DFT results

Compound & System & Method & Remark & Result \\
\hline
As-doped ZnSe (F-43m, 6.9×10²⁰ cm⁻³, 3.12% of Se sites substituted) & neutral dopants in a periodic supercell, undoped r2SCAN lattice parameters, without SOC & r2SCAN meta-GGA & the same calculation in HSE06 missed its lab check & absorption-edge blueshift of the pristine host in the rigid-band approximation (RBA) at equivalent hole doping 0.272 eV; Drude effective mass for an equal density of holes in the rigid bands of the undoped host 0.695 m_0; bare plasma energy for the same number of holes in the rigid bands of the undoped host 1.17 eV \\
P-doped ZnSe (F-43m, 6.9×10²⁰ cm⁻³, 3.12% of Se sites substituted) & neutral dopants in a periodic supercell, undoped r2SCAN lattice parameters, without SOC & r2SCAN meta-GGA & the same calculation in HSE06 missed its lab check & upward shift of the absorption onset energy 0.207 eV; hole optical mass 0.709 m_0; unscreened Drude plasma energy 1.16 eV \\
Te-doped InSb (F-43m, 4.5×10²⁰ cm⁻³, 3.12% of Sb sites substituted) & non-SOC calculation, ordered array of charge-neutral dopants, undoped r2SCAN+rVV10 cell parameters & HSE06 on r2SCAN geometries & this method missed its lab check; the sampled k-points may miss some valleys & absorption-edge blueshift for the pristine host with as many added electrons and a uniform compensating background 1.028 eV; electron optical mass in the jellium-doped pure host at equal carrier density 0.176 m_0; unscreened free-carrier plasma energy of the undoped crystal with as many electrons and a uniform neutralising background 1.88 eV \\
As-doped CdTe (F-43m, 4.5×10²⁰ cm⁻³, 3.12% of Te sites substituted) & non-SOC calculation, ordered array of charge-neutral dopants, undoped r2SCAN+rVV10 cell parameters & TASK on r2SCAN geometries & the same calculation in HSE06 missed its lab check & upward shift of the absorption onset energy 0.160 eV; hole optical mass 0.634 m_0; unscreened Drude plasma energy 0.991 eV \\
GaSb (F-43m) with Te on 1.56% of the Sb sites (2.7×10²⁰ cm⁻³) & periodic array of neutral dopants, at the undoped r2SCAN+rVV10 lattice, no spin-orbit coupling & r2SCAN meta-GGA & the same calculation in HSE06 missed its lab check & absorption-edge blueshift of the pristine host in the rigid-band approximation (RBA) at equivalent electron doping 0.456 eV; m*$_e$,opt of the undoped host in the RBA at matched carrier density 0.153 m_0; unscreened ħω_p (undoped host, rigid bands, same electron concentration) 1.58 eV \\
GaAlAs2 (P-4m2) with S on 6.25% of the As sites (1.4×10²¹ cm⁻³) & ordered alloy, periodic array of neutral dopants, at the undoped r2SCAN lattice, no spin-orbit coupling & HSE06 on r2SCAN geometries & this method missed its lab check; the sampled k-points may miss some valleys & absorption-edge blueshift for the pristine host with as many added electrons and a uniform compensating background 0.457 eV; electron optical mass in the jellium-doped pure host at equal carrier density 0.354 m_0; unscreened free-carrier plasma energy of the undoped crystal with as many electrons and a uniform neutralising background 2.31 eV \\
wz-CdSe (P6_3mc) with Al substituting on 6.25% of the Cd sites, 1.1×10²¹ cm⁻³ & non-SOC calculation, ordered array of charge-neutral dopants, undoped r2SCAN+rVV10 cell parameters & TASK on r2SCAN geometries & the same calculation in HSE06 missed its lab check & absorption-edge blueshift of the pristine host in the rigid-band approximation (RBA) at equivalent electron doping 1.403 eV; m*$_e$,opt of the undoped host in the RBA at matched carrier density 0.474 m_0; unscreened ħω_p (undoped host, rigid bands, same electron concentration) 1.79 eV \\
substitutional Ge_(1−x)Be_x (Fd-3m, x = 3.12%, [Be] = 1.4×10²¹ cm⁻³) & neutral dopants on a regular lattice, r2SCAN cell of the dopant-free crystal, SOC off, L valley used for the CBM & HSE06 on r2SCAN geometries & this method missed its lab check & upward shift of the absorption onset energy 1.307 eV; hole optical mass 0.354 m_0; unscreened Drude plasma energy 3.26 eV \\
In2O3 (Ia-3) with P on 6.25% of the In sites (1.9×10²¹ cm⁻³) & periodic array of neutral dopants, site beside 6 O, at the undoped r2SCAN lattice, site symmetry 2, no spin-orbit coupling & TASK on r2SCAN geometries & the same calculation in HSE06 missed its lab check; the host is distorted throughout the cell & absorption-edge blueshift of the pristine host in the rigid-band approximation (RBA) at equivalent electron doping 2.249 eV; m*$_e$,opt of the undoped host in the RBA at matched carrier density 0.708 m_0; unscreened ħω_p (undoped host, rigid bands, same electron concentration) 2.73 eV \\
Hg-doped InP (F-43m, 6.1×10²⁰ cm⁻³, 3.12% of In sites substituted) & non-SOC calculation, ordered array of charge-neutral dopants, undoped r2SCAN+rVV10 cell parameters & LAK on r2SCAN geometries & the same calculation in HSE06 missed its lab check & upward shift of the absorption onset energy 0.200 eV; hole optical mass 0.560 m_0; unscreened Drude plasma energy 1.23 eV \\
Sn-doped InSb (F-43m, 4.5×10²⁰ cm⁻³, 3.12% of In sites substituted) & non-SOC calculation, ordered array of charge-neutral dopants, undoped r2SCAN+rVV10 cell parameters & LAK on r2SCAN geometries & the same calculation in HSE06 missed its lab check & absorption-edge blueshift of the pristine host in the rigid-band approximation (RBA) at equivalent electron doping 0.936 eV; m*$_e$,opt of the undoped host in the RBA at matched carrier density 0.185 m_0; unscreened ħω_p (undoped host, rigid bands, same electron concentration) 1.83 eV \\
P-4m2 phase of GaAlAs$_2$ with selenium substituted for 1.56% of its arsenic atoms (3.4×10²⁰ dopants per cm³) & chemically ordered alloy, periodic neutral impurities, r2SCAN lattice of the undoped host, spin-orbit coupling neglected & LAK on r2SCAN geometries & the same calculation in HSE06 missed its lab check & absorption-edge blueshift of the pristine host in the rigid-band approximation (RBA) at equivalent electron doping 0.184 eV; m*$_e$,opt of the undoped host in the RBA at matched carrier density 0.311 m_0; unscreened ħω_p (undoped host, rigid bands, same electron concentration) 1.23 eV \\
wz-CdSe (P6_3mc) with 2.78% Cl substitution on the Se sublattice, 4.9×10²⁰ cm⁻³ & non-SOC calculation, ordered array of charge-neutral dopants, undoped r2SCAN+rVV10 cell parameters & HSE06 on r2SCAN geometries & this method missed its lab check & absorption-edge blueshift of the pristine host in the rigid-band approximation (RBA) at equivalent electron doping 1.262 eV; m*$_e$,opt of the undoped host in the RBA at matched carrier density 0.315 m_0; unscreened ħω_p (undoped host, rigid bands, same electron concentration) 1.46 eV \\
InGaZnO$_4$ (R3m) with [Sn_Zn] = 4.9×10²⁰ cm⁻³ (4% of all Zn sites) & crystalline, Ga and Zn in distinct layers, ordered neutral dopants, lattice constants fixed at pristine r2SCAN values, SOC neglected & r2SCAN meta-GGA & the same calculation in HSE06 missed its lab check & absorption-edge blueshift of the pristine host in the rigid-band approximation (RBA) at equivalent electron doping 1.141 eV; m*$_e$,opt of the undoped host in the RBA at matched carrier density 0.415 m_0; unscreened ħω_p (undoped host, rigid bands, same electron concentration) 1.81 eV \\
InN (P63mc) with S on 2.78% of the N sites (8.9×10²⁰ cm⁻³) & periodic array of neutral dopants, at the undoped r2SCAN lattice, no spin-orbit coupling & r2SCAN meta-GGA & the same calculation in HSE06 missed its lab check & absorption-edge blueshift of the pristine host in the rigid-band approximation (RBA) at equivalent electron doping 1.741 eV; m*$_e$,opt of the undoped host in the RBA at matched carrier density 0.426 m_0; unscreened ħω_p (undoped host, rigid bands, same electron concentration) 1.70 eV \\
Zn$_2$SnO$_4$ (P$_{4122}$) with 1.56% of the O atoms replaced by H (7.7×10²⁰ cm⁻³) & neutral charge state, periodic dopant images, 3 Zn and 1 Sn nearest neighbours, cell held at the pristine r2SCAN lattice, site symmetry 1, SOC neglected & LAK on r2SCAN geometries & the same calculation in HSE06 missed its lab check & absorption-edge blueshift of the pristine host in the rigid-band approximation (RBA) at equivalent electron doping 0.942 eV; m*$_e$,opt of the undoped host in the RBA at matched carrier density 0.400 m_0; unscreened ħω_p (undoped host, rigid bands, same electron concentration) 1.63 eV \\